Compound  Space group  Method  Result
rhombohedral Ba<sub>7</sub>Ir(BO<sub>3</sub>)<sub>6</sub>  R-3  DFT (r2SCAN)  average Ba Bader charge 1.63 e; average Ir Bader charge 1.81 e; average B Bader charge 2.39 e; average O Bader charge -1.53 e
K3Ag2MnBr9  P-3m1  r2SCAN+U+rVV10  average K Bader charge 0.89 e; average Ag Bader charge 0.65 e; average Mn Bader charge 1.37 e; average Br Bader charge -0.59 e